| crystal | space group | system | functional | result |
|---|---|---|---|---|
| PbSn$_4$Te$_5$ (110) surface | I4/mmm | 9.7 Å thin film | hybrid DFT (HSE06) | electron affinity 3.7 eV |
| KLaTi$_2$O$_6$ (100) surface | I$\bar{4}$2m | 10.9 Å thin film | DFT-PBEsol | IP 6.2 eV |
| cubic SrNbO$_3$ | - | - | optB88-vdW | DOS near E$_F$ (about ±0.4 eV) 0.240 states/eV per atom |
| TaSi$_3$C$_4$ | P3m1 | neutral Si vacancy (site 2 of 3), 32-atom supercell, referenced to the pure elements | PET-OMAD-S (machine-learned potential) | ΔE$_f$ 5.9 eV |